Formula, Symmetry, System, Method, Remark, Result
Be1 S5 Zn4, I-4m2, "(001) biaxial strain, ε = -1.2%", hybrid DFT (HSE06), -, calculated smallest direct gap 3.683 eV; strain energy per atom 1.807 meV/atom; average of the two in-plane principal stresses (tension taken as positive) -1.304 GPa
LiAuO2, C2/m, -, DFT (PBEsol), without LO-TO splitting, highest Γ-point phonon frequency 566 cm^-1
Al2 Br1 Cl1 S2, Cm, -, HSE06+D3, -, average distance from the S site to its 3 nearest neighbors 2.297 Å
K4 Li4 S1 Se1 Te2, I4mm, -, DFT (PBEsol), -, cell volume per atom 25.7 A^3/atom